DFT results

Crystal & Case & Method & Remark & Result \\
\hline
clean tungsten (110) surface & reaction Hf(NMe2)4 → Hf(NMe2)3* + NMe2* (Hf(NMe2)4 = tetrakis(dimethylamido)hafnium) at a full inhibitor layer of chlorotrimethylsilane (bound by SiMe3Cl → SiC3H9* + Cl*; 2.0 per nm²), A = 1.48 nm² per cell & optB88-vdW//r2SCAN+rVV10 & not checked against measurements; from a constrained structure, not a true saddle; the inhibitors move aside, over an unknown barrier; the top may be a constrained point on the way into the layer & E$_{TS}$ relative to the separated reactants 0.03 eV \\
clean platinum (111) surface & reaction [C5H4N]* + MoO2Cl2 → Cl* + [C5H4N]MoO2Cl* at a full inhibitor layer of pyridine (bound by pyridine → C5H4N* + ½ H2; 4.2 per nm²), A = 1.67 nm² per cell & rev-vdW-DF2//r2SCAN+rVV10 & not checked against measurements & energy change of reaction from isolated reactants to adsorbed products 0.66 eV \\
amorphous HfO$_2$ with 6.7 OH per 100 Å² of surface & reaction CoCp(CO)2 → Co(CO)2* + C5H5* (CoCp(CO)2 = dicarbonyl(cyclopentadienyl)cobalt), lateral cell area 1.19 nm², under 10 Pa of gas & transition-state theory on ωB97M-V//r2SCAN+rVV10 & r2SCAN+rVV10 missed its lab check on sticking probabilities; a lower path may exist; one patch of a glass that a learned potential made; the saddle may be that of another motion; with estimated vibrations & lg(k/s⁻¹) for the reaction starting from the adsorbed state, 250 °C -8.2 \\
1 ML H(fcc)/Ru(0001) & MoF6 adsorbed, A = 1.01 nm² per cell & transition-state theory on rev-vdW-DF2//r2SCAN+rVV10 & not checked against measurements; a structure isn't fully relaxed; another reaction may be faster & k$_B$ T² d ln k$_{des}$/dT for molecular desorption at 250 °C 0.37 eV; log10 of the rate coefficient for molecular desorption in s⁻¹ at 150 °C 10.6; log10 of the rate coefficient for molecular desorption in s⁻¹ at 250 °C 11.5; log10 of the rate coefficient for molecular desorption in s⁻¹ at 350 °C 12.0; log10 of the rate coefficient for molecular desorption in s⁻¹ at 450 °C 12.4 \\